Computed values

cubic NbO2 in Pa-3, #205
functional: DFT-PBEsol
ΔE_f: -2.4 eV atom⁻¹
measured: NbO2 (I41/a): formation enthalpy -796.2 kJ/mol (298 K)

cubic NbIr4Al in F-43m, #216
functional: DFT-HSE06
ΔE_f: -0.2 eV atom⁻¹

monoclinic Y4AsN2Se in P2/m, #10
functional: DFT (LDA)
ΔE_f: -1.9 eV atom⁻¹

tetragonal Rh8Ge in I4/mmm, #139
functional: DFT-r2SCAN
ΔE_f: -0.1 eV atom⁻¹